First-principles data

PBEsol predicts that AgBi₂O₆Sr in Cmmm, no. 65 has a cell volume per atom of 15.6 A^3/atom.
r2SCAN+rVV10 gives Li2YS2 in P-3m1 an enthalpy of formation of -1.75 eV/atom.
PBEsol, harmonic predicts that TlPaO4 in P4/nbm has a lowest Γ-point optical phonon frequency (PBEsol, negative if imaginary) of 49 cm-1, a PBEsol maximum zone-center phonon frequency without the nonanalytic term of 613 cm-1, a lowest phonon frequency at cell-doubling q-points (PBEsol, negative if imaginary) of -20 cm-1, a most negative phonon frequency (PBEsol, 0 if no imaginary modes) of -20 cm-1 and a maximum phonon frequency (PBEsol) of 613 cm-1.
r2SCAN predicts that YScCo4Ge2Si2 in P4/mmm has a minimum ħω_p over polarizations of 3.24 eV and an ωp,mid/ωp,max (principal values) of 0.71.
r2SCAN+rVV10 predicts that ZnIn2SeS2 in P3m1 (remark: or more) has a mh* along the heaviest direction of 50 m0.
r2SCAN gives AgSbSe₂ in Fd3̄m, no. 227 a mh* along the heaviest direction of 0.36 m0, an energy separation between the highest and second-highest valence bands at the VBM k-point of 0.01 eV, a minimum CB to CB+1 separation ΔE_min around the CBM of 0.00 eV, a minimum VB1–VB2 splitting over states near the VBM of 0.00 eV and a highest conduction- or valence-band effective mass m* in any direction of 0.36 m0.
r2SCAN gives AgSTe in Pmn2₁, no. 31 an enthalpy of formation of -0.04 eV/atom.
r2SCAN gives GeLi₂S₄Zn in Pmn2₁, no. 31 a D_calc of 2.92 g/cm³, an energy relative to competing phases of 9 meV atom⁻¹ and an E_coh per atom of 3.57 eV/atom. As measured, GeLi2S4Zn (α, orthorhombic) has a density of 2.922 g/cm³ (X-ray density).
HSE06 predicts that CaN₂Ti in Pmmn, no. 59 has a calculated lowest direct bandgap of 1.84 eV.
r2SCAN predicts that Cu₂GaLi in Fm3̄m, no. 225 has a degree of current spin polarization (negative when minority-spin dominated) of 0.0 %, a minimum directional plasma frequency of 8.89 eV, a ħω_p (largest principal component) of 8.89 eV, a ρλ of 7.5 10⁻¹⁶ Ω m², a ρλ along the best axis of 7.5 10⁻¹⁶ Ω m² and a resistivity times electron mean free path along the axis where the product is largest of 7.5 10⁻¹⁶ Ω m².
a switching path (energies and Berry phases in r2SCAN+rVV10) predicts that KNa₂Nb₃O₉ in P3c1, no. 158 has a theoretical polarization switching field of 3.1 MV/cm.
r2SCAN+rVV10 predicts that ClMoNbO₇ in P1, no. 1 has a magnetic moment of 0.00 μB/atom.
G0W0 from r2SCAN gives Na₂O₂₀PSi₂Sr₂Ti₄V in Pc, no. 7 a minimum direct band gap Eg (G0W0 on r2SCAN) of 5.55 eV and a direct QP gap minus fundamental QP gap (G_0W_0 from r2SCAN) of 0.03 eV.
r2SCAN predicts that F₂OTe in P4₁, no. 76 has a D_calc of 4.90 g/cm³, an energy relative to competing phases of -8 meV atom⁻¹ and an E_coh per atom of 3.54 eV/atom.
PBE gives YAuPb in F-43m an enthalpy of formation of -0.70 eV/atom.
HSE06 predicts that ordered Mg₀.₈Zn₀.₂O in I4/mmm, no. 139 has an enthalpy of formation of -2.52 eV/atom.